First-principles data

When tetragonal Cu4MgCa2 (I4/mcm) is calculated with PET-OMAD-S (machine-learned potential), the formation energy is 0.0 eV/atom.